DFT results

Formula, Space group, Case, Functional, Remark, Result, lab value
Sn₃C, P6₃mc, -, OFR2, -, DOS near E_F (about ±0.2 eV) 0.475 states/eV per atom, -
ilmenite-type ZnGeO₃, R-3, -, r2SCAN, -, unit cell dimension a 4.966 Å; c-axis lattice parameter 13.85 Å; density 6.264 g cm⁻³; mean NN distance 1.896 Å; minimum distance from Zn to its nearest neighbors 1.993 Å; distance from Zn to its farthest first-shell neighbor 1.993 Å, "a = 4.957, c = 13.86 Å (ilmenite type, high-pressure phase)"
Zn₅Si, P-62m, in the Cu₅Si lattice, r2SCAN, doubtful, DOS near E_F (about ±0.2 eV) 0.303 states/eV per atom, -
Mg₂SiGeO₆, C2/m, -, PBEsol, doubtful: two programs disagree under PBEsol, hole effective mass (harmonic mean over directions) 2.587 m_e, -
In2CF2, P-3m1, -, r2SCAN+SOC, -, ΔH_f -1.00 eV/atom, -
Ni6Zn2N, Fm-3m, -, PET-OMat-S (machine-learned potential), -, mean atomic volume 10.8 Å³/atom, -
InAl₃SbAs₃, P3m1, -, HSE06, -, mean atomic volume 25.8 Å³/atom, -
Al₃As₂Sb, I-4m2, -, HSEsol, -, calculated direct band gap 1.868 eV, -
Na₂GeMoN₄, I-4, -, RPA@r2SCAN, -, ΔH_f -0.30 eV/atom, -
Nb₂WMo₉, Immm, -, r2SCAN, -, ΔH_f -0.06 eV/atom, -
BaGeO₃, R-3, (11-20) plane strained biaxially by -0.5%, rigid-ion Morse (force field), -, "energy relative to the unstrained structure 0.499 meV/atom; average in-plane normal stress (+ tensile, − compressive) -1.139 GPa", -
GaAl₂N₃, P6₃mc, (0001) plane strained biaxially by +0.5%, PET-OMat-S (machine-learned potential), -, average κ_L at 300 K 129.8 W/(m K); lattice contribution to the thermal conductivity normal to the c axis at 300 K 151.9 W/(m K); c-axis phonon thermal conductivity κ_ph at T = 300 K 85.45 W/(m K); average κ_L at 300 K (isotopically pure) 135.8 W/(m K), -
BeCd₂Hg₂Te₅, P1, -, mBEEF, -, conduction-band effective mass 0.07 m_e, -
MgY₂Rh₂, Immm, -, N12-SX, -, calculated band gap 0.00 eV, -
RuAl₂, I4/mmm, -, r2SCAN, without LO-TO splitting, top zone-centre optical mode 456 cm^-1, -
Y₂Sc₂AlN₅, R3m, -, HSE06, -, calculated band gap 1.09 eV, -